{"compound": "ordered In₀.₇₅Ga₀.₂₅Se", "space_group": "P3m1, no. 156", "system": "(112̄0) plane strained biaxially by +0.5%", "method": "HSE06@PBE", "computed bandgap energy [eV]": 0.96}